DFT results

When a C_Mg center in MgZn3Se4 (P-43m, No. 215) (an ordered alloy) is calculated with DD-RSH-CAM, the distance from the C atom to its nearest neighbour, Se (charge -2) is 1.78 Å and the displacement of the C atom from the lattice site (charge -2) is 2.98 Å.